Simulation summary

Compound  System  Theory  Remark  Result
bare (-111) surface of monoclinic HfO2  N atom (bonded to H, N and C) of intact adsorbed benzotriazole, adsorbate coverage of 0.76 per nm²  PBEsol ΔSCF on r2SCAN+rVV10 geometries  its lab check passed, but had no case like this; at best metastable, as a reacted form is lower  N 1s BE (vs. E_vac of the adsorbate-free surface, one-point calibration to experiment) 407.67 eV
β-Si3N4(10-10) surface with 4.5 NH2 and 4.5 NH groups per nm²  surface N atom (bonded to 2 H, and to O of the adsorbate; donating an H bond to N; 0.3 Å above the adsorbate-free surface's top heavy atom) beside reacted O2 (split into O (on Si) and H2NO (with NH2 from the slab, with no bond to the surface)), adsorbate coverage of 0.76 per nm²  r2SCAN ΔSCF on r2SCAN+rVV10 geometries  its lab check passed, but had no case like this; other products may be lower; less sure, as electrons probably drifted into a level that the hole pulls down  N 1s BE (vs. E_vac of the adsorbate-free surface, one-point calibration to experiment) 405.48 eV; N 1s core-level shift with respect to the substrate line 4.13 eV; final-state component of the N 1s CLS (referenced to the substrate line) -0.30 eV
AlN(10-10), with one NH2 on each top Al and one H on each top N  surface N atom (bonded to 2 H and Al, and to Hf of the adsorbate; donating 2 H bonds to N; 0.1 Å above the adsorbate-free surface's top heavy atom) beside intact adsorbed Hf(NMe2)4, coverage 1.08 per nm²  r2SCAN ΔSCF on r2SCAN+rVV10 geometries  its lab check passed, but had no case like this  N 1s BE (vs. E_vac of the adsorbate-free surface, one-point calibration to experiment) 401.96 eV; N 1s core-level shift with respect to the substrate line 1.09 eV; initial-state term of ΔEB(N 1s) relative to the substrate line 0.40 eV; final-state component of the N 1s CLS (referenced to the substrate line) 0.69 eV